First-principles data

r2SCAN+rVV10 gives tetrakis(dimethylamido)hafnium adsorbed on a full inhibitor layer of butyl(dimethylamino)dimethylsilane (bound by SiMe2(nBu)(NMe2) + H* → SiC6H15* + C2H7N; 2.1 per nm²), less one molecule per cell, on amorphous SiO₂ surface bearing 4.1 OH groups per nm² (1.45 nm² periodic slab model) (remark: one patch of a glass that a learned potential made; the slab has a lower form) a closest N···H contact, N of the molecule to H of the surface of 1.68 Å, a height of the precursor's Hf relative to the undisturbed layer's topmost non-H atom of -1.2 Å and a net QTAIM (Bader) charge of the adsorbed species of 0.10 e.
r2SCAN+rVV10 gives (ethylcyclopentadienyl)(pyrrolyl)ruthenium adsorbed on a full inhibitor layer of acetic acid (bound by AcOH + NH2* → C2H3O2* + NH3; 4.3 per nm²) on amorphous Si₃N₄ film surface with NH₂ and NH site densities of 4.3 and 4.3 nm⁻², respectively (1.16 nm² periodic slab model) (remark: one patch of a glass that a learned potential made; the slab has a lower form) a closest N···H contact, N of the molecule to H of the surface of 2.37 Å, a height of the precursor's Ru relative to the undisturbed layer's topmost non-H atom of 1.3 Å and a net QTAIM (Bader) charge of the adsorbed species of 0.02 e.